Simulation summary

PBEsol ΔSCF on r2SCAN geometries predicts that a sulfur–tungsten divacancy in tungstenite (WS2) (P63/mmc, no. 194) (2H polytype, at the measured lattice, charge 0, atom: S with 3 W at 2.35 to 2.43 Å, 3.1 Å from the defect) (remark: such values missed their lab check, which had only other elements) has a core-level S 2p binding-energy shift (relative to the perfect crystal) of 0.21 eV.